Simulation summary

Q: What does HSEsol give for a sheet of NaSbSeTe (uniaxially strained by +2.4% along a shortest lattice vector, transverse dimensions unchanged)?
A: The electron affinity is 4.65 eV.

Q: What does DFT-HSE06 give for a sheet of tungsten(IV) selenide?
A: The electron affinity is 3.27 eV.

Task: estimate the DFT-PBE result for a sheet of ZnCdCl4 (in-plane εxx = εyy = +1%).
Answer: electron affinity 3.93 eV

Task: estimate the PBE+D3 result for a sheet of zinc monoxide (in-plane εxx = εyy = +1.5%).
Answer: electron affinity 3.56 eV